Calculated properties

Compound  Space group  System  Functional  Remark  Result
monoclinic ZrO2  P21/c  Al on Zr's site next to Hf on Zr's site, charge 0, spin 1/2, about C1 symmetry, nucleus: O with 3 Zr at 2.05 to 2.20 Å, 2.76 Å from the atom with the most spin  r²SCAN on HSE06 geometries  a lower, rearranged state exists; in a test radical the isotropic part was over 25% off the all-electron value  isotropic ¹⁷O hyperfine coupling a -11.0 MHz; axial ¹⁷O hyperfine coupling b (A∥ = a + 2b) -8.85 MHz
m-HfO2  -  Ta atom occupying a Hf lattice site complexed with a Ba atom occupying a Hf lattice site (Ta_Hf–Ba_Hf), charge -2, spin 1/2, about C1 symmetry, nucleus: O with 3 Hf at 2.02 to 2.40 Å, 1 O at 2.32 Å and 1 Ta at 2.35 Å, 2.35 Å from the atom with the most spin  r²SCAN on HSE06 geometries  in a test radical the isotropic part was over 25% off the all-electron value  isotropic ¹⁷O hyperfine coupling a -3.10 MHz; axial ¹⁷O hyperfine coupling b (A∥ = a + 2b) -2.82 MHz
theta-Al2O3  C2/m  N on O's site next to a vacancy of Al, charge +1, spin 1/2, on the Al site with 4 O at a mean 1.77 Å and the O site with 3 Al at a mean 1.83 Å, about C1 symmetry, nucleus: O with 3 Al at 1.74 to 1.90 Å, 2.63 Å from the atom with the most spin  PBEsol on HSE06 geometries  -  isotropic ¹⁷O hyperfine coupling a -8.33 MHz; axial ¹⁷O hyperfine coupling b (A∥ = a + 2b) -3.85 MHz; quadrupole coupling eQVzz/h of ¹⁷O 2.89 MHz; net spin on the atom (in its Voronoi cell) 0.023 electrons
MgO  Fm-3m  Li on Mg's site next to N on O's site, charge -1, spin 1/2, about C4v symmetry, nucleus: O with 5 Mg at 2.04 to 2.08 Å and 1 Li at 2.17 Å, 3.03 Å from the atom with the most spin, mean of 4 alike  r²SCAN on HSE06 geometries  in a test radical the isotropic part was over 25% off the all-electron value  isotropic ¹⁷O hyperfine coupling a -5.49 MHz; axial ¹⁷O hyperfine coupling b (A∥ = a + 2b) -3.28 MHz